First-principles data

We ran PBE+D4 on beta-potassium bismuth sulfide (P2/m-type order, 50% pairs of dissimilar atoms) (remark: doubtful: it includes the strain energy of another functional's geometry) and found that its total-energy difference E − E(ordered R-3m) is -0.003 meV per atom.